Computed values

r2SCAN+rVV10 predicts that Sn5Te6 (tin telluride) [R-3m, #166] has a lowest antisite pair formation energy of 1.22 eV. r2SCAN meta-GGA predicts that Zr3ZnN (zirconium zinc nitride) [Cmcm, #63] has a lowest antisite pair formation energy of 3.36 eV.